the gas-phase ion-pair formation e⁻ + Ni(NMe2)2 → Ni(NMe2)⁻ + NMe2⁺ (rearranged) + e⁻ by B2GP-PLYP-D3(BJ)//ωB97X-D3(BJ) (remark: not checked against measurements; a ground state's spin is unsure) → thermochemical threshold energy at 0 K 8.06 eV
gas-phase ion-pair formation e⁻ + Se(OH)(OtBu) → Se(OH)⁻ + OtBu⁺ (rearranged) + e⁻ by B2GP-PLYP-D3(BJ)//ωB97X-D3(BJ) (remark: not checked against measurements) → thermochemical threshold energy at 0 K 6.65 eV
the gas-phase dissociative ionization e⁻ + Fe(iPr-amd)2 → Fe(iPr-amd)⁺ + iPr-amd + 2 e⁻, iPr-amd: N,N'-diisopropylacetamidinato by ωB97M-V//ωB97X-D3(BJ) (remark: not checked against measurements) → thermochemical threshold energy at 0 K 10.03 eV
gas-phase ion-pair formation e⁻ + InBr3(SMe2) → InBr3⁻ + Me2S⁺ + e⁻ by CCSD(T)//ωB97X-D3(BJ) (remark: not checked against measurements) → thermochemical threshold energy at 0 K 7.31 eV